Computed values

## bare (110)-oriented molybdenum surface, ordered monolayer of the carboxylic acid C12H22O2 (R-COOH → RCOO* + ½ H2, R = undec-10-enyl), 4.09 molecules per square nanometre, with 2 in the computational cell
rev-vdW-DF2 results
remark: a carboxylate has bent over, and binds through its carbon too
total number of gauche linkages in the tails: 0 per cell
mean number of adsorbate–substrate bonds: 6 per molecule
mean d(O_mol–Mo_surf): 2.18 Å
mean d(C_mol–Mo_surf): 2.43 Å

## bare rutile GeO2(110), ordered monolayer of the thiol C18H38S (R-SH → RS* + H*, R = octadecyl, H* on a surface anion), 2.8 molecules per nm², 1 per cell
rev-vdW-DF2 results
remark: sensitive to the slab's thickness
total number of gauche linkages in the tails: 0 per cell
mean number of adsorbate–substrate bonds: 1 per molecule
bond distance between the adsorbate S and the surface Ge: 2.31 Å

## bare (111)-oriented nickel surface, ordered monolayer of the alcohol C8H18O (R-OH → RO* + ½ H2, R = octyl), 4.81 molecules per square nanometre, with 1 in the computational cell
rev-vdW-DF2 results
total number of gauche linkages in the tails: 0 per cell
mean number of adsorbate–substrate bonds: 3 per molecule
mean d(O_mol–Ni_surf): 1.96 Å

## uncovered (0001) surface of the hexagonal phase of La2O3, ordered monolayer of the alcohol C8H18O (R-OH → RO* + H*, R = octyl, H* on a surface anion), 2.99 molecules per square nanometre, with 2 in the computational cell
rev-vdW-DF2 results
remark: includes a rearrangement of the surface
total number of gauche linkages in the tails: 0 per cell
mean number of adsorbate–substrate bonds: 3 per molecule
mean d(O_mol–La_surf): 2.61 Å